Computed values

•Si≡O_3 centre near the Si(001)/SiO2 interface (model 3), 3.6 Å into the amorphous SiO2 from interface 2, total charge 0, reaction: Si-H + NH3 → Si-NH2 + H2 / HISS (remark: one path at one site in one model; an end point may not be fully relaxed; the products have a lower arrangement; not checked against measurements) / energy of the final state relative to the neutral passivated site alone and NH3 in the gas: -0.10 eV